* bare Ru(0001), surface Ru atom (bonded to 9 Ru, and to C of the adsorbate; 0.1 Å above the adsorbate-free surface's top heavy atom) beside intact adsorbed CO, coverage 0.99 per nm²: r²SCAN on r²SCAN+rVV10 geometries Bader charge of Ru (ground state) 0.06 e, Bader charge of Ru (with the core hole, counting its charge) -0.24 e
* bare RuAl(110), surface Ru atom (bonded to 6 Al and 4 Ru, and to I of the adsorbate; 0.1 Å above the adsorbate-free surface's top heavy atom; one of 2 alike) beside intact adsorbed SiH2I2, coverage 1.00 per nm²: r²SCAN on r²SCAN+rVV10 geometries (remark: at best metastable, as a reacted form is lower) Bader charge of Ru (ground state) -1.70 e, Bader charge of Ru (with the core hole, counting its charge) -1.54 e